DFT results

crystal; space group; theory; shear modulus G [GPa]; tensile modulus [GPa]
Na3InO3; Pnma; r2SCAN meta-GGA; 26; 64
TaBe2C2; P-3m1; r2SCAN meta-GGA; 241; 553
Li2PdSn; F-43m, #216; r2SCAN meta-GGA; 30; 80
ZrHgSiTe; P4/nmm, #129; r2SCAN+rVV10; 26; 62
PbB4O7; Pmn2_1, #31; r2SCAN meta-GGA; 128; 303
Cs2C2O4; Pbam, #55; r2SCAN meta-GGA; 9; 25
Ni5PdBe4Zn3; I4mm; r2SCAN meta-GGA; 81; 209
Na3Li2NbO4(O2); C2/c, #15; r2SCAN meta-GGA; 22; 57
MnIn4ON4; Cmc21; r2SCAN+rVV10; 47; 126
TlNi15CrSi7O32; Cm, #8; r2SCAN+U; 96; 249
Li4Ca3Si2N6; C2/c; r2SCAN+rVV10; 86; 202
Th3Ir4Si4; Immm, #71; r2SCAN meta-GGA; 68; 182
RhBi4; Fddd, #70; r2SCAN+rVV10; 9; 24
Co2TaSbO6; P21; r2SCAN+U+rVV10; 49; 133
Cs3Mo5RuSb3Se3; Amm2, #38; r2SCAN+rVV10; 17; 43
Sm3ReO8; P2_1/c, #14; r2SCAN meta-GGA; 66; 173
Li6Pb2O7; P-1, #2; r2SCAN meta-GGA; 30; 77
CsTb7Ni4Cu12Si14Sb2; P4/mmm, #123; r2SCAN meta-GGA; 57; 141
Ba2CdMnO4; P3_121, #152; r2SCAN+U; 24; 66
Be3TeSe2; I-4m2, #119; r2SCAN+rVV10; 51; 125
NaSi3BO8; P-1, #2; r2SCAN+rVV10; 47; 117
Rb2SrB3CN2; C2, #5; DFT (PBEsol); 24; 59
Zr6AgAu2; Fmmm; DFT (PBEsol); 43; 117
Ac2Te2O7; Fd-3m, #227; r2SCAN meta-GGA; 61; 159
KMn8O16; P4/n, #85; DFT (PBEsol); 58; 153
Y3NiAlO7; P63; r2SCAN+U; 80; 194
YbNiH3; Pm-3m, #221; r2SCAN meta-GGA; 59; 152
Os2As2TeSe; P2_1, #4; r2SCAN+rVV10; 105; 259
Ni6VO8; Fm-3m, #225; r2SCAN+U; 86; 223
Ca5YGe3; Cccm; r2SCAN meta-GGA; 27; 67
LaCuO3; R-3c, #167; r2SCAN meta-GGA; 69; 184
K10H(CH3)(CN2)4; P-1, #2; r2SCAN+rVV10; 13; 35